{"formula": "cotunnite-type calcium hydride", "xc": "PBE+D3", "calculated least direct gap [eV]": 3.73}
{"formula": "Dy4GaSbS9", "sg": "Aea2", "xc": "r²SCAN+D4", "remark": "4f levels left out", "calculated least direct gap [eV]": 2.66, "observed": "band gap = 2.58 eV (orthorhombic)"}